Computed values

Compound	Space group	Case	Method	Remark	Result
cesium tetrabromomanganate(II) (Cs2MnBr4)	I4/mmm	on the lattice of Cs2MnCl4	HSE06	-	net magnetic moment 0.71 μB/atom
cesium hexafluororhenate(IV) (Cs2ReF6)	P-3m1	+0.75% biaxial strain in the (0001) plane	PBEsol	-	volume 18.8 Å³/atom
SnNi6Cr	P4/mmm	+2% uniaxial strain along [001], other dimensions held	PET-OMat-S (machine-learned potential)	-	energy relative to the unstrained cell 3.548 meV/atom; uniaxial stress, positive in tension 4.680 GPa
AlScGe	Cmcm	-	HSE06	doubtful: it includes the strain energy of another functional's geometry	formation energy -0.66 eV/atom
Hf2CoCu3Al2	P3m1	+1.6% uniaxial strain along [11-20]	optB88-vdW	-	density of states within about 0.2 eV of the Fermi level 0.546 states/eV per atom
GaAlSe2	P-6m2	-	LDA	-	lowest optical phonon at the zone centre (negative if imaginary) 21.30 cm⁻¹
Cs3Bi	P63/mmc	on the lattice of Fr3Bi	r²SCAN	-	mean distance to the nearest neighbour 4.013 Å; mean distance from the Cs site to its first shell of neighbours 4.362 Å
Fe5Pt	C2/m	spins ferromagnetic	EV93	-	density of states within about 0.2 eV of the Fermi level 0.601 states/eV per atom; spin polarisation near the Fermi level -52.59 %; largest spin moment on one atom 2.745 μB
NbW3Si8	Cmmm	-	r²SCAN	-	volume 13.7 Å³/atom
Al3Zn3Zr2	Pmmm	-0.75% biaxial strain in the (100) plane	GAM	-	density of states within about 0.2 eV of the Fermi level 0.311 states/eV per atom; energy relative to the unstrained cell 1.548 meV/atom; mean in-plane stress, positive in tension -1.730 GPa
C15 CaNi2	Fd-3m	-	optPBE-vdW	-	bulk modulus 91 GPa
Ga2Nb4BC	P312	-	PET-OMAD-S (machine-learned potential)	-	transverse speed of sound in a polycrystal 3.525 km/s; elastic Debye temperature 477.8 K